potassium cobalt fluoride (P4/mmm)
functional: HSE
net magnetization: 0.00 Bohr magnetons per atom